Computed values

formula; space group; system; theory; remark; result
monoclinic LiSn2BrCl4; No. 12; missing Br atom; DD-RSH-CAM; By its imaginary polar vibration the perfect crystal would distort at 0 K, and these numbers are for the undistorted form; "ε(−/+) − E_v 2.72 eV; E_c − ε(−/+) 1.29 eV"
orthorhombic AgCd2GaS4; No. 31; Si at the Ga position; HSE; further charges may be stable; "ε(0/+) − E_v 2.19 eV; E_c − ε(0/+) 0.03 eV"
tetragonal HgZnSe2; No. 122; H interstitial defect; HSE; -; "ε(0/+) − E_v 1.00 eV; E_c − ε(0/+) 0.00 eV"
Bi3B5O12; Pnma; Pb on Bi's site, site 4c at 0.04 0.25 0.19; DD-RSH-CAM; further charges may be stable; "ε(−/+) − E_v 1.32 eV; E_c − ε(−/+) 4.59 eV"
diamond cubic elemental silicon; No. 227; substitutional Ga adjacent to a C interstitial defect; HSE; the host may rearrange around Ga_Si–C_i(+1); "ε(0/+) − E_v 0.40 eV; E_c − ε(0/+) 0.75 eV"
trigonal HgCdTe2; No. 156; Li at the Hg position; r2SCAN+rVV10 with HSE06 band edges; -; "ε(−/0) − E_v 0.04 eV; E_c − ε(−/0) 0.57 eV"
scheelite-type zirconium orthogermanate; -; H interstitial defect; r2SCAN with HSE06 band edges; -; "ε(−/+) − E_v 4.38 eV; E_c − ε(−/+) 1.40 eV"
zinc-blende aluminum monophosphide; No. 216; Al-on-P antisite defect; HSE; further charges may be stable; "ε(+/4+) − E_v 0.46 eV; E_c − ε(+/4+) 1.83 eV; ε(0/+) − E_v 1.16 eV; E_c − ε(0/+) 1.14 eV; ε(−/0) − E_v 1.52 eV; E_c − ε(−/0) 0.77 eV"
monoclinic Bi14O16(SeO4)5; No. 5; native O interstitial; HSE; -; "ε(0/+) − E_v 1.03 eV; E_c − ε(0/+) 2.83 eV; ε(2−/0) − E_v 1.61 eV; E_c − ε(2−/0) 2.25 eV"
m-zirconium(IV) oxide; -; F at the O position adjacent to Sr at the Zr position; PBE0; the host may rearrange around F_O–Sr_Zr(+1); ε(−/+) − E_v 1.48 eV
tetragonal Ag2HgSiS4; No. 121; missing Si atom; r2SCAN with HSE06 band edges; -; "ε(0/2+) − E_v 0.73 eV; E_c − ε(0/2+) 0.80 eV; ε(−/0) − E_v 1.06 eV; E_c − ε(−/0) 0.47 eV; ε(2−/−) − E_v 1.15 eV; E_c − ε(2−/−) 0.38 eV"
rhombohedral HgCdSeS; No. 160; missing Se atom; r2SCAN+rVV10 with HSE06 band edges; further charges may be stable; "ε(0/2+) − E_v 0.38 eV; E_c − ε(0/2+) 0.31 eV"
monoclinic BaSc2Si3O10; No. 11; vanadium at the Sc position; HSE; -; "ε(+/2+) − E_v 0.69 eV; E_c − ε(+/2+) 6.14 eV; ε(0/+) − E_v 1.99 eV; E_c − ε(0/+) 4.85 eV; ε(−/0) − E_v 4.37 eV; E_c − ε(−/0) 2.47 eV"
CdSiAsP; Cc; As vacancy; r2SCAN with HSE06 band edges; -; "ε(2+/3+) − E_v 0.04 eV; E_c − ε(2+/3+) 1.78 eV; ε(+/2+) − E_v 0.10 eV; E_c − ε(+/2+) 1.71 eV; ε(0/+) − E_v 0.63 eV; E_c − ε(0/+) 1.19 eV"
tetragonal palladium monosulfide; -; Cl at the S position; DD-RSH-CAM; -; "ε(0/+) − E_v 0.75 eV; E_c − ε(0/+) 0.02 eV"
Rb2Pt3S4; Fmmm; interstitial H; DD-RSH-CAM; -; "ε(0/+) − E_v 2.00 eV; E_c − ε(0/+) 1.04 eV; ε(−/0) − E_v 2.72 eV; E_c − ε(−/0) 0.32 eV"
rhombohedral Cd4SeS3; No. 160; vanadium at the Cd position, position 3a, x/a = 0, y/b = 0, z/c = 0; r2SCAN+rVV10 with HSE06 band edges; -; "ε(0/+) − E_v 1.50 eV; E_c − ε(0/+) 0.21 eV"
monoclinic Ba2Ca(BO3)2; No. 12; Be at the B position; HSE; further charges may be stable; "ε(0/+) − E_v 0.56 eV; E_c − ε(0/+) 5.34 eV; ε(−/0) − E_v 1.03 eV; E_c − ε(−/0) 4.87 eV"
Be2Ge2AsP3; C2; O on As's site; r2SCAN with HSE06 band edges; further charges may be stable; "ε(0/+) − E_v 0.35 eV; E_c − ε(0/+) 1.13 eV; ε(−/0) − E_v 0.88 eV; E_c − ε(−/0) 0.60 eV"
2H-moly disulfide; No. 194; Zr at the Mo position; r2SCAN+rVV10 with HSE06 band edges; -; "ε(−/0) − E_v 0.35 eV; E_c − ε(−/0) 1.13 eV; ε(2−/−) − E_v 0.77 eV; E_c − ε(2−/−) 0.70 eV"
monoclinic dicalcium hexaborate; No. 14; N at the O position, at (0.11, 0.64, 0.03) on a 4e lattice site; r2SCAN with HSE06 band edges; -; "ε(−/0) − E_v 2.40 eV; E_c − ε(−/0) 5.12 eV"
monoclinic Sr2TiO(PO4)2; No. 9; native O interstitial; r2SCAN with HSE06 band edges; -; "ε(+/2+) − E_v 0.90 eV; E_c − ε(+/2+) 3.64 eV; ε(0/+) − E_v 1.61 eV; E_c − ε(0/+) 2.92 eV; ε(2−/0) − E_v 2.90 eV; E_c − ε(2−/0) 1.64 eV"
monoclinic InSbSe; No. 8; missing Sb atom, position 2a, x/a = 0.68, y/b = 0, z/c = 0.56; r2SCAN+rVV10 with HSE06 band edges; -; "ε(0/+) − E_v 0.11 eV; E_c − ε(0/+) 1.40 eV; ε(−/0) − E_v 0.95 eV; E_c − ε(−/0) 0.56 eV"
monoclinic hafnium zirconate; No. 7; Ta at the Hf position adjacent to a missing Zr atom, long-range-ordered alloy; r²SCAN; Ta_Hf–v_Zr can rearrange into a lower defect; "ε(3−/−) − E_v 0.96 eV; ε(4−/3−) − E_v 4.48 eV"
tetragonal Ba2ZnN2; No. 139; Ba-on-Zn antisite defect; HSE; -; "ε(0/+) − E_v 0.43 eV; E_c − ε(0/+) 0.85 eV"
monoclinic tristrontium tungstate; No. 14; F at the O position, at (0.27, 0.74, 0.44) on a 4e lattice site; r2SCAN with HSE06 band edges; further charges may be stable; "ε(0/+) − E_v 3.74 eV; E_c − ε(0/+) 0.79 eV"
monoclinic BaSb2Se4; No. 14; Se-on-Sb antisite defect, at (0.01, 0.51, 0.36) on a 4e lattice site; r2SCAN+rVV10 with HSE06 band edges; further charges may be stable; "ε(−/+) − E_v 0.68 eV; E_c − ε(−/+) 0.96 eV"
wurtzite AlN; P63mc; Be on Al's site next to Ge on Al's site; r²SCAN; -; "ε(0/+) − E_v -0.03 eV; ε(2−/0) − E_v 4.59 eV"
bixbyite diindium trioxide; -; indium–oxygen divacancy; r²SCAN; "the host may rearrange around v_In–v_O(+3); the host may rearrange around v_In–v_O(+2)"; ε(2+/3+) − E_v -0.31 eV
tetragonal AgAl3As2Se2; No. 115; Se-on-Al antisite defect, 1d position, fractional coordinates 0, 0, 0.5; r2SCAN with HSE06 band edges; -; "ε(0/+) − E_v 0.92 eV; E_c − ε(0/+) 1.15 eV; ε(−/0) − E_v 1.12 eV; E_c − ε(−/0) 0.94 eV"
sperrylite (platinum diarsenide); -; Te at the As position; r2SCAN with HSE06 band edges; further charges may be stable; "ε(0/+) − E_v 0.61 eV; E_c − ε(0/+) 0.00 eV"
zinc-blende GaAs; F-43m; O on As's site next to Se on As's site; r²SCAN; the host may rearrange around O_As–Se_As(0); ε(0/2+) − E_v 0.23 eV